Computed values

At the r2SCAN on HSE06 geometries level, the complex formed by La substituting for Al and Cu in an interstitial position in alpha-aluminium oxide [R-3c, #167] (charge 0, spin 1/2, about C1 symmetry, nucleus: Cu with 3 O at 1.95 to 2.00 Å and 1 Al at 2.17 Å, part of the defect and with the most spin) (remark: transition-metal guests' couplings missed their lab check; this charge is never the stable one) shows an isotropic ⁶³Cu HFCC of 3060 MHz and a ⁶³Cu anisotropic hyperfine constant b (A∥ = a + 2b) of 56.9 MHz. According to HSE06, Cu on Zn's site next to Sn on Zn's site in wurtzite ZnO [P63mc] (charge +2, spin 1/2, about C1 symmetry, nucleus: Cu with 4 O at 1.89 to 2.30 Å, part of the defect and with the most spin) (remark: transition-metal guests' couplings missed their lab check; much of the isotropic part may be the PAW potential's error; the orbital term is left out, and may be large) has an isotropic ⁶³Cu HFCC of -247 MHz.